Task: estimate the r2SCAN result for a Ga atom (with a share of the trapped electrons; neighbours O at 1.85, 1.86 and 1.93 Å; nearest metal In at 2.73 Å; 1.71 Å from the defect) at an O vacancy (charge 0; the missing O was bonded to 2 In and 1 Ga; nearest metals In at 1.4 Å, Ga at 1.7 Å, In at 2.2 Å, Ga at 3.7 Å and Ga at 3.7 Å) in a-InGaZnO₄ (remark: a learned potential made the glass).
Answer: gain of s electrons in the atom's sphere (relative to the same atom without the defect) 0.07